{"compound": "1T-HfSe₂", "space_group": "P3̄m1", "system": "hafnium-site zirconium, site fraction 1/9", "method": "PET-OMat-S+D3(BJ) (machine-learned potential)", "substitutional energy [eV]": 0.0}
{"compound": "gamma-P3N5", "space_group": "Imm2", "system": "(100) surface, 5.2 Å film", "method": "LAK", "ionization potential (IP) [eV]": 5.9}
{"compound": "orthorhombic PbSi₄CGe₄", "space_group": "Imm2", "system": "germanium-site antimony (site 1 of 4), with 25% antimony", "method": "r²SCAN", "a-axis lattice constant [Å]": 3.515, "unit-cell parameter b [Å]": 3.894, "unit cell dimension c [Å]": 33.50, "mean distance between the dopant and its 2 nearest neighbours [Å]": 2.554, "change in average atomic volume [%]": 11.34}
{"compound": "orthorhombic RuPtCu₂Al₈", "space_group": "C222", "system": "neutral platinum-on-copper antisite defect (next to 8 Al and 2 Ru), 36-atom supercell, referenced to the pure elements", "method": "PET-OMat-S (machine-learned potential)", "E_f [eV]": -1.3}
{"compound": "β-TiCl₃", "system": "neutral titanium vacancy, in the titanium-rich limit, using a cell of 24 atoms", "method": "PBE+D3(BJ)", "E_f [eV]": 2.5}
{"compound": "SnSi4C5", "space_group": "P3m1", "system": "neutral Si vacancy (site 4 of 4), 30-atom cell, from the pure elements", "method": "LDA", "remark": "doubtful: it includes the strain energy of another functional's geometry", "E_f [eV]": 7.8}
{"compound": "NbSe2Br2", "system": "sheet", "method": "HSE06@PBE", "electron affinity (EA) [eV]": 3.8}
{"compound": "C54 TiGe₂(001)", "space_group": "Fddd", "system": "slab thickness = 10.9 Å", "method": "r²SCAN", "average DOS within approximately ±0.2 eV of the Fermi level [states/eV per atom]": 0.676}